DFT results

When the band of the bend of CH bonded to two C (the 6th highest in wavenumber of 9 such; one mode per cell) at the reacting site after the step Si-H* + SiPh(OMe)3 → Si-SiPh(OMe)2* + MeOH on (2×1)-reconstructed Si(100) surface with each dimer atom capped by a single H (1.2 nm² per periodic cell) is calculated with r²SCAN+rVV10 (remark: not checked against measurements; the product may have lower forms), the absolute IR intensity A per cell (E-field perpendicular to the surface) is 0.0 km/mol. We ran PBEsol with a finer k-mesh on r²SCAN+rVV10 geometries on a polar orthorhombic Hf₀.₅Zr₀.₅O₂(111) thin film (space group Pca2_1) with rhodium (111) top and bottom electrodes shorted together (6 cation planes thick, ordered alloy, fcc Rh strained to fit the film, abrupt single-domain model, polarization counted from cubic fluorite, with 1/2 H added for each outermost cation at its top interface, polarized toward the top interface) (remark: not checked against measurements; includes any change in the interface's reconstruction) and found that its ΔE relative to the stoichiometric interface, H₂ reference at 0 K, uncorrected is -0.61 eV per H added. We ran r²SCAN ΔSCF on an Y–In defect pair (Y_Sn–In_Sn) in alpha-tin(II) oxide (charge 0, atom: Y with 4 O at 2.21 to 2.22 Å, part of the defect) (remark: such values missed their lab check, which had only other elements) and found that its initial-state component of the Y 3d XPS chemical shift, referenced to yttrium substituting for tin in the +1 charge state is -0.26 eV. We ran r²SCAN ΔSCF on r²SCAN+rVV10 geometries on a C atom (in C9H24HfN3O3; bonded to 3 H and N; one of 3 alike) of the adsorbed product of the step O-Hf(NEtMe)3* + O3 → O-Hf(NEtMe)2(NMeCHMe-OOOH)* (earlier: Hf(NEtMe)4 binds at O-H and loses NEtMe as HNEtMe) on α-cristobalite SiO₂(101) surface with 4.9 single silanol groups per nm² (surface concentration Γ = 0.61 nm⁻²) (remark: not checked against measurements; the product may have lower forms) and found that its core-level shift of C 1s, referenced to C bonded to 3 H and N in isolated Hf(NEtMe)4, mean of 4 such atoms is 0.01 eV, its initial-state term of the C 1s BE shift, ref. C bonded to 3 H and N in gaseous Hf(NEtMe)4 (average of 4 such atoms) is 0.44 eV and its C 1s core-level shift, final-state (screening) term, referenced to the average over 4 C bound to 3 H and N in gaseous TEMAH is -0.43 eV. When Pd at the Sb position (Pd_Sb) in BiSbTe₃ in P2/m (ordered alloy, chemical potentials referenced to the elemental phases) is calculated with r²SCAN+rVV10 with HSE06 band edges (remark: an unsure finite-size correction; not checked against measurements), the defect formation energy E^f for a mid-gap Fermi level is 0.39 eV and the thermodynamically stable charge state at EF = E_VBM + Eg/2 is -1 e. When the reaction Si-O + HBr → Si-Br + H-O of one molecule with one Si-O bond in a-HfSiO₄ (one scissile bond (1.61 Å, chosen for a low TS), attacked Si center bound to 4 O, leaving-group O to 1 Si and 1 Hf at 109° to the scissile bond) is calculated with r²SCAN+rVV10 (remark: a learned potential made the glass; other bonds change too; the attacked bond doesn't fully break), the reaction-energy zero-point correction ΔZPE (free gas and pristine glass as reference) is 0.14 eV. When O-site vacancy in amorphous quaternary In–Ga–Zn–O, In:Ga:Zn = 2:1:2 (N = 161 atoms, sample 1) is calculated with HISS (remark: a learned potential made the glass; not checked against measurements), the thermodynamic (+2/0) level measured downwards from the conduction band minimum, with the site optimized separately for each charge state is -0.38 eV. We ran harmonic transition-state theory on optB88-vdW//rev-vdW-DF2 on MoBr₄* + H* → MoBr₃* + HBr* on the Si-terminated (101̄1) surface of hexagonal MoSi₂ (remark: the same calculation in rev-vdW-DF2 missed its lab check on barriers; the surface itself rearranges; only an estimate, as no saddle converged; further bonds break past the saddle) and found that its log₁₀(k1/s⁻¹), forward step, per site with θ = 1 for each adsorbed reactant, T = 200 °C is -2.8, its log₁₀(k1/s⁻¹), forward step, per site with θ = 1 for each adsorbed reactant, T = 300 °C is 0.2, its log₁₀(k1/s⁻¹), forward step, per site with θ = 1 for each adsorbed reactant, T = 400 °C is 2.4 and its log10 of the reverse rate constant in s⁻¹ at 300 °C, per site at unit coverages is 7.2. We ran r²SCAN with half a core hole on an O atom (neighbours Zn at 2.02 Å (which has 4 O), In at 2.12 Å (5 O), Zn at 2.16 Å (5 O), In at 2.19 Å (4 O); 2.85 Å from the defect) at an O vacancy (charge 0; the missing O was bonded to 2 In and 1 Zn; nearest metals Zn at 1.6 Å, In at 1.7 Å, In at 1.8 Å, In at 3.3 Å and Zn at 3.6 Å) in amorphous In-Zn oxide (In:Zn = 1:2) (1 eV broadening, energy scale calibrated to ZnO's measured peak) (remark: such values missed their lab check; a learned potential made the glass) and found that its leading-edge position of the O K-edge XAS at σ_abs = 0.25 Mb is 530.79 eV, its centre of gravity of the oxygen K-edge X-ray absorption spectrum over 528–548 eV is 538.39 eV, its O K-edge XANES peak energy (peak 1 of 5) is 531.9 eV, its O K-edge XAS peak position (peak 2 of 5) is 534.5 eV, its energy of the 3rd of 5 absorption maxima at the oxygen K edge is 536.8 eV and its O K-edge XANES peak energy (peak 4 of 5) is 540.6 eV. When an O vacancy with 2 N in place of 2 O beside it near the interface of amorphous SiO2 on amorphous InGaZnO4 (model 2) (3.2 Å into the amorphous InGaZnO4 from interface 1) is calculated with HSE06 hybrid DFT (remark: one site in one model; shallow levels aren't counted; involves a charge at which two N have bonded as N2 or its anion; the defect moves or rebonds away from this site; a nearby site is lower; a lower state of another sort isn't counted; includes a wider rearrangement of the stack), the stable charge state at the a-InGaZnO₄ VBM is 6 e. We ran HSE06 at r²SCAN's lattice on a Zr–Be defect pair (Zr_Al–Be_Al) in 2H-aluminium nitride (charge +1, C1 symmetry, atom: the defect's Be, with 3 N as neighbours) and found that its Einstein wavenumber ν̃_E in the stiffest direction with the remaining atoms held fixed is 705 1/cm. When a surface Mo atom (bonded to 10 Mo, and to F of the adsorbate; 0.1 Å above the adsorbate-free surface's top heavy atom; one of 4 alike) beside intact adsorbed TaF5 on pristine molybdenum (110) substrate (surface concentration Γ = 0.89 nm⁻²) is calculated with RPBE ΔSCF on r²SCAN+rVV10 geometries (remark: its lab check passed, but had no case like this; partly dissociated, with a bond stretched by over 18%), the Mo 3d5/2 BE (vs. EF, one-point calibration to experiment) is 227.82 eV and the EB(Mo 3d5/2) − EB(substrate Mo 3d5/2) is -0.08 eV.